Simulation summary

* titanium disilicide (TiSi2) (#63), Au_{i} diffusion, lattice constants a < c < b: DFT-r2SCAN (remark: not checked against measurements) migration barrier (along [100]) 1.46 eV, migration barrier (within the (010) plane) 1.47 eV, upper bound on the migration barrier (in all three dimensions) 2.88 eV, solution energy at the highest saddle (against bulk Au) 5.43 eV
* iridium oxide (IrO2) (#136), vacancy-mediated migration of molybdenum, replacing iridium, with an iridium-site vacancy as its partner: optB86b-vdW on r2SCAN geometries (remark: not checked against measurements; a lower path may be missing; activation energies built on it missed their lab check) migration barrier (in all three dimensions) 5.23 eV, top of the highest hop in which the guest moves (above the lowest guest-vacancy pair) 4.77 eV
* θ-aluminum oxide (#12), Br_{i} diffusion, path: the lowest for long-range travel along one line, charge +1: DFT-r2SCAN (remark: not checked against measurements) migration barrier 0.28 eV, migration volume (positive if pressure raises the barrier) 1.8 Å³, slope of the migration barrier with tensile biaxial strain in the (001) plane -171 meV/%, slope of the migration barrier with tensile strain under uniaxial stress along [100] -49 meV/%
* hafnium diboride (HfB2) (#191), Ti_{i} diffusion: DFT-r2SCAN (remark: not checked against measurements) migration barrier (within the (001) plane) 0.83 eV, migration barrier (in all three dimensions) 0.91 eV, energy of the true interstitial above the lowest form, where it takes a host atom's site 0.10 eV, migration barrier as a true interstitial, never resting on a host atom's site 0.74 eV
* diffusion of the W self-interstitial along the coincidence interface of tetragonal WSi2(110) with Ti-terminated TiN(111), matched at 4:9 surface cells, rotated by 0.2°, TiN strained by 1.2% and 0.4%: DFT-PBEsol (remark: the same calculation in r2SCAN missed its lab check; an idealized interface; may depend on the cell's width; the defect's lowest form includes an antisite, and might come apart; a path might leave an antisite behind) migration barrier (along [-111]) 2.57 eV, migration barrier (in the plane, perpendicular to [-111]) 2.57 eV, migration barrier in the easiest direction minus the bulk's 0.99 eV, migration barrier in the easiest direction minus the bulk's, plus the segregation energy -2.92 eV
* diffusion of the N vacancy in bulk rock-salt TiN: DFT-PBEsol (remark: not checked against measurements) migration barrier 3.71 eV
* tantalum carbide (TaC) (#225), Rh_{i} diffusion: DFT-r2SCAN (remark: not checked against measurements) migration barrier (in all three dimensions) 1.72 eV, solution energy at the highest saddle (against bulk Rh) 9.82 eV
* NbB2 (P6/mmm), Si migration by the interstitial mechanism: RPBE on r2SCAN geometries (remark: not checked against measurements) migration barrier (within the (001) plane) 3.36 eV, upper bound on the migration barrier (in all three dimensions) 3.37 eV, solution energy at the highest saddle (against bulk Si) 10.80 eV, energy of the true interstitial above the lowest form, where it takes a host atom's site 2.88 eV, migration barrier as a true interstitial, never resting on a host atom's site 0.48 eV
* hafnium carbide (HfC) (#225), vacancy-mediated migration of ruthenium, replacing hafnium, with a hafnium-site vacancy as its partner: HSE06 on r2SCAN geometries (remark: not checked against measurements; a lower path may be missing; a hybrid on so coarse a k-mesh is unreliable in a metal; activation energies built on it missed their lab check) migration barrier (in all three dimensions) 4.83 eV
* Al1 N1 Ti2 (#194), vacancy-mediated migration of scandium, replacing aluminum, with an aluminum-site vacancy as its partner: PBEsol on r2SCAN geometries (remark: not checked against measurements; an upper bound; activation energies built on it missed their lab check) migration barrier (within the (001) plane) 0.77 eV, top of the highest hop in which the guest moves (above the lowest guest-vacancy pair) 0.37 eV
* zirconium carbide (ZrC) (#225), Fe_{i} diffusion: PBEsol on r2SCAN geometries (remark: not checked against measurements) migration barrier (in all three dimensions) 0.80 eV, solution energy at the highest saddle (against bulk Fe) 6.19 eV
* diffusion of the pair of substitutional Sn and a vacancy on Ni sites along the (011) twin boundary in MnP-type NiSi: RPBE (remark: not checked against measurements; the defect's lowest form includes an antisite, and might come apart; a path might leave an antisite behind) migration barrier (along [100]) 1.56 eV, migration barrier (along [01-1]) 2.23 eV, migration barrier in the easiest direction minus the bulk's -0.64 eV, migration barrier in the easiest direction minus the bulk's, plus the segregation energy -1.31 eV
* cubic boron arsenide (#216), Br_{i} diffusion, path: the lowest for long-range travel, charge +1: DFT-PBEsol (remark: an unconfirmed saddle; not checked against measurements) migration barrier 1.15 eV, migration volume (positive if pressure raises the barrier) 0.9 Å³, slope of the migration barrier with tensile biaxial strain in the (001) plane (minimum over orientations) -117 meV/%, slope of the migration barrier with tensile biaxial strain in the (001) plane (maximum over orientations) 199 meV/%, slope of the migration barrier with tensile strain under uniaxial stress along [110] (minimum over orientations) -57 meV/%, slope of the migration barrier with tensile strain under uniaxial stress along [110] (maximum over orientations) 104 meV/%
* aluminum (Al) (#225), vacancy-mediated migration of molybdenum, replacing aluminum, with an aluminum-site vacancy as its partner: optB86b-vdW on r2SCAN geometries (remark: not checked against measurements) migration barrier (in all three dimensions) 2.16 eV, top of the highest hop in which the guest moves (above the lowest guest-vacancy pair) 2.16 eV, solute-vacancy binding energy (positive if they attract) -0.05 eV
* cubic scandia, vacancy-mediated fluorine diffusion on the oxygen sublattice, path: the lowest for long-range travel, charge +3: DFT-PBEsol (remark: the pair may not be bound; not checked against measurements) migration barrier 1.08 eV
* tantalum nitride (TaN) (#189), vacancy-mediated migration of chromium, replacing tantalum, with a tantalum-site vacancy as its partner: RPBE on r2SCAN geometries (remark: not checked against measurements; activation energies built on it missed their lab check) migration barrier (within the (001) plane) 3.88 eV, upper bound on the migration barrier (in all three dimensions) 4.55 eV, top of the highest hop in which the guest moves (above the lowest guest-vacancy pair) 1.74 eV
* magnesium oxide (MgO) (#225), vacancy-mediated cadmium diffusion on the magnesium sublattice, path: the lowest for long-range travel, charge -2: DFT-r2SCAN (remark: not checked against measurements) migration barrier 2.09 eV, migration volume (positive if pressure raises the barrier) 5.4 Å³, slope of the migration barrier with tensile biaxial strain in the (001) plane (minimum over orientations) -129 meV/%, slope of the migration barrier with tensile biaxial strain in the (001) plane (maximum over orientations) -52 meV/%, slope of the migration barrier with tensile strain under uniaxial stress along [110] (minimum over orientations) -150 meV/%, slope of the migration barrier with tensile strain under uniaxial stress along [110] (maximum over orientations) 27 meV/%
* ruthenium aluminide (RuAl) (#221), vacancy-mediated migration of tungsten, starting from W_Ru + V_Ru, lowest-energy pair with W moved to the Al site: optB86b-vdW on r2SCAN geometries (remark: not checked against measurements; an upper bound; activation energies built on it missed their lab check) migration barrier (in all three dimensions) 2.61 eV, top of the highest hop in which the guest moves (above the lowest guest-vacancy pair) 2.28 eV
* Nb4N3 (I4/mmm), Sn migration by the vacancy mechanism, on Nb's site, paired with a vacancy of Nb: DFT-r2SCAN (remark: not checked against measurements; activation energies built on it missed their lab check) migration barrier (within the (001) plane) 3.59 eV, upper bound on the migration barrier (in all three dimensions) 4.25 eV, top of the highest hop in which the guest moves (above the lowest guest-vacancy pair) 1.65 eV
* purple plague (AuAl2) (#225), vacancy-mediated migration of iron, replacing aluminum, with an aluminum-site vacancy as its partner: DFT-r2SCAN (remark: not checked against measurements; a lower path may be missing; activation energies built on it missed their lab check) migration barrier (in all three dimensions) 1.02 eV, top of the highest hop in which the guest moves (above the lowest guest-vacancy pair) 0.82 eV
* NbC (Fm-3m), Y migration by the vacancy mechanism, on Nb's site, paired with a vacancy of Nb: optB86b-vdW on r2SCAN geometries (remark: not checked against measurements; activation energies built on it missed their lab check) migration barrier (in all three dimensions) 5.00 eV, top of the highest hop in which the guest moves (above the lowest guest-vacancy pair) 4.34 eV
* iridium monosilicide (IrSi) (#62), vacancy-mediated migration of lanthanum, at a Si lattice site with a paired Si vacancy, cell axes ordered b < a < c: DFT-r2SCAN (remark: not checked against measurements; an upper bound; activation energies built on it missed their lab check) migration barrier (along [010]) 2.31 eV, upper bound on the migration barrier (within the (001) plane) 3.15 eV, upper bound on the migration barrier (in all three dimensions) 3.24 eV
* tungsten (W) (#223), Ag_{i} diffusion: DFT-r2SCAN (remark: not checked against measurements; activation energies built on it missed their lab check) migration barrier (in all three dimensions) 0.41 eV
* nickel monoaluminide (NiAl) (#221), vacancy-mediated migration of niobium, replacing aluminum, with an aluminum-site vacancy as its partner: RPBE on r2SCAN geometries (remark: not checked against measurements; an upper bound; activation energies built on it missed their lab check) migration barrier (in all three dimensions) 1.79 eV, top of the highest hop in which the guest moves (above the lowest guest-vacancy pair) 1.59 eV